{"compound": "Pt4CuZnAl2", "space_group": "R-3m", "method": "r²SCAN", "field gradient's asymmetry (Al)": 0.00, "quadrupole coupling size (Al) [MHz]": 0.416, "highest NQR line (Al) [MHz]": 0.125}